Simulation summary

BiSF [Pnma], neutral native F interstitial, 24-atom simulation cell; GW (G0W0@r2SCAN); computed E$_{gap}$ (HOMO-LUMO) 1.320 eV
GaIn$_4$BAs$_6$ [P1], neutral In vacancy (site 3 of 4), 36-atom simulation cell; r2SCAN+D4; computed E$_{gap}$ (HOMO-LUMO) 0.000 eV
HfTi7Al2N6 [P3m1], C substituting for N (site 2 of 6), 16.7% C; r2SCAN+rVV10; computed E$_{gap}$ (HOMO-LUMO) 0.000 eV
Hg$_2$Cd$_2$STe$_3$ [Pmm2], neutral antisite Hg on the Cd sublattice (next to 2 S and 2 Te), 32-atom simulation cell; LDA; computed E$_{gap}$ (HOMO-LUMO) 0.000 eV
Sr2FeAs2O6 [C2/m]; HSE06; computed E$_{gap}$ (HOMO-LUMO) 2.962 eV; maximum site-projected spin moment 3.534 μB
Al$_4$GaInP$_6$ [P3m1], Zn dopant on an In site, site fraction 1/4; HSE06; computed E$_{gap}$ (HOMO-LUMO) 0.000 eV
tetragonal Zn$_3$P$_2$, Bi dopant on a Zn site (site 3 of 3), site fraction 1/24; MVS; computed E$_{gap}$ (HOMO-LUMO) 0.000 eV
MgVO3 [Cmcm], W substituting for V, 1 in 8; r2SCAN+rVV10; computed E$_{gap}$ (HOMO-LUMO) 0.429 eV
K2PdF3Cl [Amm2], neutral Pd vacancy, 28-atom cell; DD-r2SCANH; computed E$_{gap}$ (HOMO-LUMO) 2.846 eV; net spin magnetisation per cell 2 μB; maximum site-projected spin moment 0.604 μB
thortveitite-type In2Ge2O7 [C2/m], Ca substituting for In, 1 in 6; evGW0@r2SCAN; computed E$_{gap}$ (HOMO-LUMO) 2.315 eV
PtTe$_2$ [Pa$\bar{3}$]; r2SCAN; computed E$_{gap}$ (HOMO-LUMO) 0.000 eV
brownmillerite Al$_2$Ca$_2$O$_5$, Ru dopant on an Al site (4-fold site), site fraction 1/8; DD-RSH-CAM; computed E$_{gap}$ (HOMO-LUMO) 4.851 eV; net spin magnetisation per cell 3 μB; maximum site-projected spin moment 1.918 μB
HgCuF$_5$ [C2/m]; SCAN0; computed E$_{gap}$ (HOMO-LUMO) 3.520 eV; maximum site-projected spin moment 1.316 μB
Al$_4$PSb$_3$ [R3m], neutral P vacancy, 32-atom simulation cell; LDA; computed E$_{gap}$ (HOMO-LUMO) 0.000 eV
Co$_2$P$_2$O$_7$ [P2$_1$/c], neutral O vacancy (site 3 of 4), 44-atom simulation cell; PBEsol (remark: not the ground state); computed E$_{gap}$ (HOMO-LUMO) 0.051 eV
PtS [P4$_2$/m], Bi dopant on a Pt site (site 1 of 3), with 6.25% bismuth; GFN1-xTB (tight binding); computed E$_{gap}$ (HOMO-LUMO) 0.000 eV
ZrSe$_3$ [P2$_1$/m], Cr dopant on a Se site (site 1 of 3), site fraction 1/24; HSE06 (remark: doubtful: the moment doesn't fit the electron count, so bands are partly filled on this k-mesh); computed E$_{gap}$ (HOMO-LUMO) 0.000 eV; net spin magnetisation per cell 3.001 μB; maximum site-projected spin moment 3.592 μB
vysotskite (PdS); r2SCAN+rVV10; computed E$_{gap}$ (HOMO-LUMO) 0.169 eV
Cd$_7$Se$_6$Te [R3m], neutral Cd vacancy (site 5 of 7), 42-atom simulation cell; LDA; computed E$_{gap}$ (HOMO-LUMO) 0.000 eV
Nb$_2$Cu$_3$O$_8$ [P$\bar{1}$], Sc dopant on a Cu site (site 2 of 2), with 16.7% scandium; HSE12 (remark: not the ground state); computed E$_{gap}$ (HOMO-LUMO) 2.724 eV; net spin magnetisation per cell 4 μB; maximum site-projected spin moment 0.790 μB
Ga7P3Sb4 [Cm], neutral P-on-Ga antisite (site 4 of 7), 42-atom cell; AM05; computed E$_{gap}$ (HOMO-LUMO) 0.000 eV
Bi$_2$SrO$_6$ [P$\bar{3}$1m]; r2SCANh; computed E$_{gap}$ (HOMO-LUMO) 2.508 eV
InGa3As4 [I-42m], Si substituting for Ga (site 2 of 2), 1 in 12; BEEF-vdW; computed E$_{gap}$ (HOMO-LUMO) 0.000 eV
In3PAs2 [P63mc]; rMS-RPBEl; computed E$_{gap}$ (HOMO-LUMO) 0.168 eV
GeSi$_2$ [P2/m], neutral Si vacancy (next to 2 Ge and 2 Si), 48-atom simulation cell; HSE06 (remark: doubtful: the moment doesn't fit the electron count, so bands are partly filled on this k-mesh); computed E$_{gap}$ (HOMO-LUMO) 0.000 eV; net spin magnetisation per cell 0.750 μB; maximum site-projected spin moment 0.204 μB
ZnTe [P6$_4$22], Mo dopant on a Zn site, site fraction 1/12; PBEsol; computed E$_{gap}$ (HOMO-LUMO) 0.175 eV
SnHfS$_4$ [C2/m], As dopant on a S site (next to 2 Hf and 1 Sn), site fraction 1/24; LDA (remark: doubtful: the moment doesn't fit the electron count, so bands are partly filled on this k-mesh); computed E$_{gap}$ (HOMO-LUMO) 0.000 eV
Al$_5$InAs$_6$ [R3], neutral As vacancy (site 4 of 4), 24-atom simulation cell; PBEsol; computed E$_{gap}$ (HOMO-LUMO) 0.000 eV
Pt$_3$NiCaO$_8$ [R$\bar{3}$m], neutral antisite Ni on the Pt sublattice, 26-atom simulation cell; r2SCAN+rVV10; computed E$_{gap}$ (HOMO-LUMO) 0.495 eV
laitakarite (Bi$_4$Se$_3$), Be dopant on a Bi site (3-fold site), site fraction 1/16; SCAN0; computed E$_{gap}$ (HOMO-LUMO) 0.000 eV
ReCs$_3$O$_4$ [Imm2]; HSE06; computed E$_{gap}$ (HOMO-LUMO) 2.982 eV
cubic antiperovskite SnCa$_3$O, Br dopant on an O site, site fraction 1/8; TM; computed E$_{gap}$ (HOMO-LUMO) 0.000 eV